DFT results

TiWO3 in C2/m, #12, (100) facet, 10.4 Å film | DFT-LDA | near-Fermi-level density of states (DOS, window half-width ≈ 0.2 eV): 0.563 states/eV per atom
Au3Ag12In in P4/mmm, #123, neutral Kr_i defect, 32-atom cell | GGA-PBEsol | near-Fermi-level density of states (DOS, window half-width ≈ 0.4 eV): 0.259 states/eV per atom
WRhPtNi in I-4m2, #119, (100) facet, 7.6 Å film | GGA-PBEsol | near-Fermi-level density of states (DOS, window half-width ≈ 0.2 eV): 1.101 states/eV per atom
Sn5Ge3Si4 in P3m1, #156, As_Ge defect (next to 3 Ge and 1 Sn), 1 in 9 | rev-vdW-DF2 (remark: doubtful: it includes the strain energy of another functional's geometry) | ΔE_sub: 0.23 eV
Li3CeSb2 in P-3m1, #164, (10-10) facet, 11.8 Å film | GGA-PBEsol | maximum site-projected spin moment: 0.952 μB
Sr4CaCdPNBi2 in P4mm | BEEF-vdW | mean atomic volume: 31.5 A^3/atom
LaIrSbO6 in P312, #149, neutral V_O defect, 27-atom cell, from the pure elements | HSE (remark: doubtful: it includes the strain energy of another functional's geometry) | formation energy: 3.17 eV
ordered Zr0.5Ti1.5N in Amm2, #38, neutral Ti_Zr defect, 24-atom cell | r²SCAN | near-Fermi-level density of states (DOS, window half-width ≈ 0.4 eV): 0.495 states/eV per atom
Cd2Hg2Se3Te in P3m1, #156, As_Se defect (next to 1 Cd and 3 Hg), 1 in 12 | PET-OMat-S (machine-learned potential) | ΔE_sub: 1.07 eV
MoNiCu in P-6m2 | HSE | computed band gap Eg: 0.00 eV
ZrTa2C3 in C2/c, #15, neutral V_Ta defect (site 1 of 2), 36-atom cell | HSE | near-Fermi-level density of states (DOS, window half-width ≈ 0.4 eV): 0.193 states/eV per atom
Zr4VN4 in I4/m, #87, (101) facet, 7.6 Å film | r2SCAN+rVV10 | near-Fermi-level density of states (DOS, window half-width ≈ 0.2 eV): 0.705 states/eV per atom
Ga3Al2P3Sb2 in Cm, #8 | HSE | computed band gap Eg: 0.32 eV
Nb8Au in I4/mmm, #139, (100) facet, 14.5 Å film | HSE | near-Fermi-level density of states (DOS, window half-width ≈ 0.2 eV): 0.824 states/eV per atom
RbSbTe2 in R3m, #160, (11-20) facet, 4.4 Å film | HSE | computed band gap Eg: 2.26 eV
CdHgZnS3 in Pmm2, #25, Au_Zn defect (site 2 of 2), 1 in 4 | r2SCAN+D3(BJ)-ATM | ΔE_sub: 2.80 eV
Zr3CuAl3Si2 in P-62m, (10-10) surface, 11.6 Å film | PET-MAD-S 1.6 (machine-learned potential) | surface energy σ: 1.77 J/m2
RuWO5 in Pmma | MS0 | near-Fermi-level density of states (DOS, window half-width ≈ 0.4 eV): 0.188 states/eV per atom
YbAuSb, slab cut parallel to the (10-10) plane, about 8 Å thick, with Cu for the outermost Au | r²SCAN (remark: 4f levels left out) | computed Eg (direct): 0.454 eV
Ag2HgSnS3Te in Cm, (010) surface, 8.2 Å film | HISS | computed band gap Eg: 2.53 eV
W4Mo5 in I4/mmm, #139 | r2SCAN-L | near-Fermi-level density of states (DOS, window half-width ≈ 0.4 eV): 0.563 states/eV per atom
TeSe5 in C2, #5, (100) facet, 5.3 Å film | r²SCAN | IP: 5.97 eV
La3Zn8In3 in C2/m, neutral La-on-In antisite (8-fold site), 28-atom cell, from the pure elements | optPBE-vdW (remark: doubtful: it includes the strain energy of another functional's geometry) | formation energy: 0.84 eV
magnesium boron nitride in P4/mmm, #123, (110) facet, 8.7 Å film | HSE | electron affinity: 2.77 eV
Nb13Au3 in Pmmm, #47, neutral C_i defect, 32-atom cell | SOGGA | near-Fermi-level density of states (DOS, window half-width ≈ 0.4 eV): 0.973 states/eV per atom
CaFePN in P4/nmm, #129 | rev-vdW-DF2 | near-Fermi-level density of states (DOS, window half-width ≈ 0.4 eV): 0.378 states/eV per atom
Pt3AuSb8 in R-3, #148, (0001) facet, 11.3 Å film | PET-OMat-S (machine-learned potential) | surface energy σ: 0.96 J/m2
RbLi2YCl6 in R-3, #148, (11-20) facet, 9.7 Å film | HISS | IP: 8.72 eV
SrPb2Te3 in C2/m, #12 | GGA-PBEsol | harmonic average of the effective mass of holes over crystal directions: 0.165 mₑ
ScAlTa2O8 in Cmmm, #65, (100) facet, 9.7 Å film | HSE | IP: 7.07 eV
SrMgZnGe2 in I-4m2, #119, neutral Ge_Zn defect, 25-atom cell | r2SCAN+SOC | near-Fermi-level density of states (DOS, window half-width ≈ 0.4 eV): 0.324 states/eV per atom
SmPdZn in P-62m, #189 | HSE | net magnetic moment μ: 1.96 μB/atom